Computed values

formula	symmetry	case	functional	remark	result
CF3CHO/Ru(0001)	-	-	detailed balance with unit sticking on rev-vdW-DF2	this method missed its lab check on binding energies	lg(k_des/s⁻¹) at T = 200 °C 2.0; lg(k_des/s⁻¹) at T = 300 °C 4.8; lg(k_des/s⁻¹) at T = 400 °C 6.7
the gas-phase reaction PH2F → PH2 + F	-	-	a collision-limit estimate on ωB97M-V//PBE0-D3(BJ)	not checked against measurements	log10 of an upper bound on the high-pressure rate constant in s⁻¹ at 200 °C -34.9; log10 of an upper bound on the high-pressure rate constant in s⁻¹ at 300 °C -25.8; log10 of an upper bound on the high-pressure rate constant in s⁻¹ at 400 °C -19.5
gas-phase dissociative ionization e⁻ + ReO2(OMe) → ReO2 + OCH3⁺ (rearranged) + 2 e⁻	-	-	r²SCAN-D4//ωB97X-D3(BJ)	not checked against measurements	thermochemical reaction threshold ΔE(0 K) 12.15 eV
the reaction CH2C(CH)CH2* → CH2C(C)CH2* + H* on Mo/N-terminated β-Mo2N(001)	-	-	r²SCAN+rVV10//rev-vdW-DF2	not checked against measurements; the program warned about an electronic state	surface reaction energy ΔE, each adsorbate in its own cell -0.10 eV
polar orthorhombic (Pca21) Hf0.5Zr0.5O2 with Ge on 9.38% of the cation sites	-	stress-free, one quasi-random Zr15Hf14Ge3O64 cell, single domain, axis 1 the long one and 3 along the polarization as counted from fluorite	r²SCAN+rVV10	not checked against measurements	effective thin-film piezoelectric constant d33,f, clamped in plane, along c -5.09 pm/V
SiCO glass without hydrogen (carbon content 9 at.%, represented by Si42C10O64)	-	one He atom, most stable location in one simulation box, center-to-nearest-atom distance in undisturbed glass: 3.01 Å, shortest contact: He···O 3.01 Å	PBE0-D3(BJ) on r²SCAN+rVV10 geometries	not checked against measurements; the glass is a bond-switching model	solution energy E_sol (gas-phase reference, negative = bound) -0.05 eV
β-silicon nitride	P63/m	H interstitial defect, charge state -1, free-carrier scattering neglected, defect concentration 1 × 10²⁰ cm⁻³, directionally averaged	HSE06 (partly with r²SCAN force constants) + T-matrix and Boltzmann transport	the same calculation in r2SCAN missed its lab check on dopants that give free carriers; the defect's scattering is probably a little low; this method makes the pure crystal's conductivity far too high	defect-induced thermal resistivity at 300 K 2.2 m K/kW
SiGe (F-43m) with Sb replacing 3.12% of the Ge atoms (7.3×10²⁰ cm⁻³)	-	chemically ordered alloy, periodic neutral impurities, r2SCAN lattice of the undoped host, spin-orbit coupling neglected	HSE06 on r²SCAN geometries	not checked against measurements	valence-band shift ΔE_v relative to the undoped crystal, aligned at the host cores -0.041 eV; remaining spectral weight at the top of the valence band 100 %; VBM weight on Sb 2.5 %; change in CBM energy due to doping, with the host atom cores as reference -0.071 eV; unfolded weight at the conduction band edge E_c 99 %; Sb character of the CBM 4.5 %
otherwise unpassivated Si(001)-(2×1)	-	reaction SiH2Cl* → SiHCl* + H* (decomposition of an adsorbed fragment; the group's H moves to a surface Si atom that is three or more bonds from its site, and its Si atom bonds to a surface Si atom that is two bonds from its site) at the two atoms of one dimer (Si-SiH2Cl and Si-Cl), A = 2.36 nm² per surface cell	rev-vdW-DF2//r²SCAN+rVV10	r2SCAN+rVV10 missed its lab check on barriers; a bare dimer is flat rather than buckled in some state; a spin crossing wasn't calculated	activation energy E_a 1.04 eV; energy barrier of the reverse step 1.36 eV
Ru/o-Hf0.5Zr0.5O2/Ru stack in short circuit ((111)-oriented Pca2_1 film, (0001)-oriented metal)	-	6 cation planes thick, ordered alloy, hcp Ru strained to fit the film, abrupt single-domain model, polarization counted from cubic fluorite, with 1/2 O added and 1/2 H added for each outermost cation at its top interface, polarized toward the top interface	RPBE on r²SCAN+rVV10 geometries	not checked against measurements; the film became distorted at an interface	ΔΦ_Bn (top interface, vs. stoichiometric interface) 0.56 eV
unimolecular decomposition of gaseous Cu(N2)⁺ to N2⁺ and atomic copper	-	-	ωB97M-V//ωB97X-D3(BJ)	not checked against measurements; unsure, as CCSD(T) disagrees	reaction energy for dissociation at 0 K 9.26 eV
Ti2AlN	P63/mmc	-	DFT (PBEsol)	not checked against measurements	specific Sharvin conductance, (0001) plane 0.483 ×10¹⁵ S/m²; specific Sharvin conductance, (10-10) plane 0.501 ×10¹⁵ S/m²; specific Sharvin conductance, (11-20) plane 0.502 ×10¹⁵ S/m²; specific Sharvin conductance, (10-11) plane 0.515 ×10¹⁵ S/m²; average Sharvin conductance per unit area over all plane orientations 0.529 ×10¹⁵ S/m²
adsorbate-free (111) surface of CoSi2 with Si/Co/Si as its top three atomic layers	-	surface Si atom (bonded to 3 Co and 2 Si, and to O of the adsorbate; level with the adsorbate-free surface's top heavy atom) beside reacted CF3COOH (split into OH (on Co and Si) and C2F3O (on Co and Si)), θ = 0.91 nm⁻²	r²SCAN on r²SCAN+rVV10 geometries	other products may be lower	ground-state Bader charge of Si 1.27 e; q_Bader(Si) with the core hole (hole charge included) 0.40 e
Hf0.5Zr0.5O2:Ca (Pca2₁, 3.12% cation-site substitution, 1.56% of O sites vacant for charge balance)	-	ε = +3% (biaxial), (111) film, Zr16Hf15CaO63 SQS supercell, uniform P reversal, spacer and polar layers trading places	r²SCAN+rVV10	-	volume per cation site at the transition state 36.20 Å³; calculated VBM–CBM gap (at the transition state) 4.2 eV
gaseous InMe(CF3)⁻	-	singlet, anion of: methyl(trifluoromethyl)indium	ωB97X-D3(BJ)	-	zero-point vibrational energy (ZPVE) 1.244 eV
NHNH(a) → 2 NH(a) over Ir(211)	-	-	harmonic transition-state theory on r²SCAN+rVV10//rev-vdW-DF2	the same calculation in rev-vdW-DF2 missed its lab check on barriers	lg(k_fwd/s⁻¹) at 200 °C 3.1; lg(k_fwd/s⁻¹) at 300 °C 4.8; lg(k_fwd/s⁻¹) at 400 °C 6.0; log10 of the reverse rate constant in s⁻¹ at 300 °C, per site at unit coverages -6.8; log10 γ at 300 °C, γ = reaction probability per gas-surface collision 0.0
amorphous Al2O3 surface with 7.2 fluorine atoms per square nanometer	-	etch step HF(g) → F (on 1 Al) + H (on 1 O) (HF splitting its H-F bond, starting over Al and O), simulation cell of 1.11 nm²	r²SCAN+rVV10	one patch of a glass that a learned potential made; the surface is metastable, as it has a lower form	calculated band gap of the thin slab before the reaction step, including surface states 4.48 eV; calculated energy gap E_g of the thin slab with its surface states at the transition state 4.50 eV
the Σ5 (740)/(810)[001] asymmetric tilt grain boundary in fcc Al	-	-	DFT (r2SCAN)	this method missed its lab check	grain-boundary energy γ_GB 0.666 J/m^2; excess volume per unit interface area 0.44 Å
wurtzite gallium nitride	-	defect pair of a F interstitial defect and a F interstitial defect, charge -2, atom: Ga with 2 F at 1.91 Å and 3 N at 1.96 to 1.97 Å, 1.9 Å from the defect	r²SCAN ΔSCF	such values missed their lab check, which had only other elements	Ga 2p core-electron binding energy shift (ΔCEBE) relative to the pristine lattice -0.45 eV; initial-state contribution to the Ga 2p core-level shift relative to the perfect crystal -0.68 eV; screening contribution to the Ga 2p binding-energy shift with respect to the pristine crystal 0.23 eV
wurtzite Al0.83Sc0.17N alloyed with In at 8.33% of the cation sites	-	zero stress, one Al36Sc8In4N48 SQS supercell, best unconstrained minimum-energy path found for switching 48 f.u.	HSE06 on r²SCAN+rVV10 geometries	not checked against measurements	polarisation switching barrier 77.6 meV per formula unit
a-InGaZnO4	-	O atom (bonded to 2 Ga and 1 Zn; to 1 In, 2 Ga and 1 Zn without the defect; 3.92 Å from the defect) at interstitial H (charge +1; as a hydroxyl; nearest metals Ga at 2.4 Å, Ga at 2.5 Å, Zn at 2.7 Å, Ga at 3.0 Å and Ga at 3.1 Å)	DFT (r2SCAN)	not checked against measurements; a learned potential made the glass; without the cell's charged background, about 0.2 eV higher per unit of positive charge; with the core hole its sign may differ	initial-state O 1s binding energy relative to the average for oxygen in the defect-free film -0.27 eV; initial-state O 1s core-level shift (CLS) from the same atom's binding energy in the pristine structure -0.20 eV
P2O5-SiO2 glass with an atomic ratio Si:P of 8:1 (model composition Si32P4O74)	-	one triplet O2 molecule, one amorphous cell, at the diffusion path's bottleneck, nearest atom 2.11 Å from its center in the gas-free matrix, minimum penetrant–matrix distance O–O 2.49 Å	PBE0-D3(BJ) on r²SCAN+rVV10 geometries	not checked against measurements; the glass is a bond-switching model; the search can miss sites where the gas takes an electron or reacts	gas permeation barrier, taken as the maximum insertion energy along the easiest path through the glass with respect to the free gas 0.66 eV; E_a for diffusion (highest transition state on the easiest route through the glass vs. the most stable site) 0.90 eV
gas-phase reaction TiCp2Me2 + H2O → TiCpMe2(OH) + CpH	-	-	ωB97M-V//PBE0-D3(BJ)	not checked against measurements; the barrier from the reactants' complex may be much higher	single-step enthalpy barrier at 298 K from separated reactants 97.9 kJ mol⁻¹; one-step Gibbs free energy barrier at 298 K and 1 bar relative to the separated reactants 139 kJ mol⁻¹; one-step Gibbs free energy barrier at 500 K and 1 bar relative to the separated reactants 167 kJ mol⁻¹; one-step Gibbs free energy barrier at 700 K and 1 bar relative to the separated reactants 195 kJ mol⁻¹
the reaction SiO* → O* + Si* on Al-terminated Al3Ta(110)	-	-	harmonic transition-state theory on r²SCAN+rVV10//rev-vdW-DF2	the same calculation in rev-vdW-DF2 missed its lab check on barriers	lg(k_fwd/s⁻¹) at 200 °C 11.4; lg(k_fwd/s⁻¹) at 300 °C 11.6; lg(k_fwd/s⁻¹) at 400 °C 11.8; log10 of the reverse rate constant in s⁻¹ at 300 °C, per site at unit coverages 8.3; log10 γ at 300 °C, γ = reaction probability per gas-surface collision 0.0